DFT results

PBEsol + Boltzmann transport predicts that Si-terminated fluorite NiSi2(111) with one surface Ni vacancy per cell (terminated with the top layer 0.78 Å above the next ((Ni)) layer, surface cell area 151 Å²) (remark: the same calculation in r2SCAN missed its lab check on pure metals) has a degree of diffuse electron scattering, 1 - p (0 when purely specular) of 0.571, a slope of film resistivity versus inverse thickness per surface, thick-film limit of 16.17 μΩ cm nm, a σ_diff per defect of 11.0 Å² and a Δ(ρd) at 1 defect/nm², relative to the clean surface of 3.12 μΩ cm nm. r2SCAN + Boltzmann transport predicts that bcc Mo(110) with one adsorbed Ti atom per cell (112 Å² surface cell) (remark: this method missed its lab check) has a degree of diffuse electron scattering, 1 - p (0 when purely specular) of 0.434, an excess resistivity × film thickness per surface, thick-film limit, mean over current directions of 4.58 μΩ cm nm, a Δρ·d per surface, thick-film limit, I ∥ [001] of 5.26 μΩ cm nm, a Δρ·d per surface, thick-film limit, I ∥ [1-10] of 3.89 μΩ cm nm, a σ_diff per defect of 36.9 Å² and a Δ(ρd) at 1 defect/nm², relative to the clean surface of 3.88 μΩ cm nm. LAK + Boltzmann transport predicts that the aluminum-terminated (100) face of theta-phase CuAl₂ after adsorption of one hydrogen atom per cell (terminated with the top layer 1.09 Å above the next ((Al)) layer, surface cell area 115 Å²) (remark: the same calculation in r2SCAN missed its lab check on pure metals; the bare face reconstructs in this cell) has a degree of diffuse electron scattering, 1 - p (0 when purely specular) of 0.484, an excess resistivity × film thickness per surface, thick-film limit, mean over current directions of 7.20 μΩ cm nm, a Δρ·d per surface, thick-film limit, I ∥ [001] of 6.04 μΩ cm nm, a Δρ·d per surface, thick-film limit, I ∥ [010] of 8.36 μΩ cm nm, a σ_diff per defect of 0.3 Å² and a Δ(ρd) at 1 defect/nm², relative to the clean surface of 0.04 μΩ cm nm. LAK + Boltzmann transport gives Al-terminated C2/m CuAl(001) with one adsorbed H atom per cell (cut with its top layer 0.22 Å above the next (Al) layer, termination variant 1, 146 Å² surface cell, cell with β = 125°) (remark: the same calculation in r2SCAN missed its lab check on pure metals; the bare face reconstructs in this cell; includes a change of the whole surface's reconstruction) a degree of diffuse electron scattering, 1 - p (0 when purely specular) of 0.604, an excess resistivity × film thickness per surface, thick-film limit, mean over current directions of 14.20 μΩ cm nm, a Δρ·d per surface, thick-film limit, I ∥ [010] of 10.16 μΩ cm nm, a Δρ·d per surface, thick-film limit, I ∥ [100] of 18.22 μΩ cm nm, a σ_diff per defect of 4.8 Å² and a Δ(ρd) at 1 defect/nm², relative to the clean surface of 1.12 μΩ cm nm. PBEsol + Boltzmann transport predicts that CsCl-type NiAl(110) with a thin melt-quenched Ta overlayer (26 atoms/nm² layer, averaged over 2 samples, 93 Å² surface cell) (remark: the same calculation in r2SCAN missed its lab check on pure metals; a learned potential made the layer; so thin a layer can crystallize, which makes the result depend on the cell) has a degree of diffuse electron scattering, 1 - p (0 when purely specular) of 0.623, an excess resistivity × film thickness per surface, thick-film limit, mean over current directions of 8.58 μΩ cm nm, a Δρ·d per surface, thick-film limit, I ∥ [001] of 5.02 μΩ cm nm and a Δρ·d per surface, thick-film limit, I ∥ [1-10] of 12.19 μΩ cm nm. r2SCAN + Boltzmann transport predicts that O/Ru(11-20) (hcp Ru) at 7.5 O atoms/nm² after random deposition and annealing (mean of 2 realizations, slab cross-section 80 Å²) (remark: this method missed its lab check) has a degree of diffuse electron scattering, 1 - p (0 when purely specular) of 0.826, an excess resistivity × film thickness per surface, thick-film limit, mean over current directions of 6.36 μΩ cm nm, a Δρ·d per surface, thick-film limit, I ∥ [0001] of 3.56 μΩ cm nm and a Δρ·d per surface, thick-film limit, I ∥ [1-100] of 9.16 μΩ cm nm. PBEsol + Boltzmann transport gives fcc Ir(100) with one surface Ir vacancy per cell (lateral cell area of 118 Å²) (remark: the same calculation in r2SCAN missed its lab check) a degree of diffuse electron scattering, 1 - p (0 when purely specular) of 0.521, a slope of film resistivity versus inverse thickness per surface, thick-film limit of 3.82 μΩ cm nm, a σ_diff per defect of 30.5 Å² and a Δ(ρd) at 1 defect/nm², relative to the clean surface of 2.24 μΩ cm nm. r2SCAN + Boltzmann transport predicts that step-free, uncovered ScAl(110) surface (CsCl prototype) (single primitive cell in the surface plane, no lateral supercell) (remark: this method missed its lab check on pure metals; the bare face reconstructs in a wider cell) has a degree of diffuse electron scattering, 1 - p (0 when purely specular) of 0.030, an excess resistivity × film thickness per surface, thick-film limit, mean over current directions of 1.13 μΩ cm nm, a Δρ·d per surface, thick-film limit, I ∥ [001] of 0.14 μΩ cm nm, a Δρ·d per surface, thick-film limit, I ∥ [1-10] of 2.11 μΩ cm nm, an unrelaxed 1 − p, with p the Fuchs specularity parameter (0 for specular reflection) of 0.030 and a resistivity size-effect coefficient per surface, Δρ × t, thick-film limit, diffuse limit (p = 0) of 37.71 μΩ cm nm. PBEsol + Boltzmann transport gives tungsten (110) surface (bcc) with one chemisorbed or physisorbed ruthenium atom per cell (lateral cell area of 114 Å²) (remark: the same calculation in r2SCAN missed its lab check) a degree of diffuse electron scattering, 1 - p (0 when purely specular) of 0.303, an excess resistivity × film thickness per surface, thick-film limit, mean over current directions of 4.06 μΩ cm nm, a Δρ·d per surface, thick-film limit, I ∥ [001] of 4.66 μΩ cm nm, a Δρ·d per surface, thick-film limit, I ∥ [1-10] of 3.46 μΩ cm nm, a σ_diff per defect of 27.6 Å² and a Δ(ρd) at 1 defect/nm², relative to the clean surface of 3.71 μΩ cm nm. r2SCAN + Boltzmann transport predicts that bare, step-free FeB-type TiSi(100) surface with Si as the terminating layer (termination whose next layer down is (Si) at a depth of 0.57 Å, minimal surface unit cell) (remark: this method missed its lab check on pure metals) has a degree of diffuse electron scattering, 1 - p (0 when purely specular) of 0.314, an excess resistivity × film thickness per surface, thick-film limit, mean over current directions of 17.77 μΩ cm nm, a Δρ·d per surface, thick-film limit, I ∥ [010] of 19.96 μΩ cm nm, a Δρ·d per surface, thick-film limit, I ∥ [001] of 15.68 μΩ cm nm, an unrelaxed 1 − p, with p the Fuchs specularity parameter (0 for specular reflection) of 0.296 and a resistivity size-effect coefficient per surface, Δρ × t, thick-film limit, diffuse limit (p = 0) of 56.52 μΩ cm nm. PBEsol + Boltzmann transport predicts that C54 TiSi2(001) roughened by a half-monolayer strip of its own atoms between two straight steps (steps about 12.4 Å apart, 118 Å² surface cell, with a the shortest axis and c the longest) (remark: the same calculation in r2SCAN missed its lab check on pure metals; the bare face reconstructs in this cell) has a degree of diffuse electron scattering, 1 - p (0 when purely specular) of 0.701, an excess resistivity × film thickness per surface, thick-film limit, mean over current directions of 11.56 μΩ cm nm, an excess resistivity–thickness product per surface in the thick-film limit, with current along the [1-10] step edges of 9.48 μΩ cm nm and an added resistivity times thickness per surface of a thick film (current perpendicular to [1-10], across the steps) of 13.64 μΩ cm nm. PBEsol + Boltzmann transport gives Al-terminated CsCl-type NiAl(111) with a flat, clean surface (primitive surface cell) (remark: the same calculation in r2SCAN missed its lab check on pure metals) a degree of diffuse electron scattering, 1 - p (0 when purely specular) of 0.767, a slope of film resistivity versus inverse thickness per surface, thick-film limit of 12.01 μΩ cm nm, an unrelaxed 1 − p, with p the Fuchs specularity parameter (0 for specular reflection) of 0.772 and a resistivity size-effect coefficient per surface, Δρ × t, thick-film limit, diffuse limit (p = 0) of 15.65 μΩ cm nm.